Calculated properties

crystal	space group	method	result
Y2Ni2Te	P-6m2	LDA	DOS within ~0.2 eV of EF 1.175 states/eV per atom
Y4LiZn	P4/mmm	LDA	E_f -0.1 eV atom⁻¹